Computed values

compound, symmetry, functional, lowest Γ-point phonon frequency excluding acoustic modes (imaginary reported as negative) [cm^-1]
SrAuAs, No. 194, PET-OMat-S (machine-learned potential), 48.02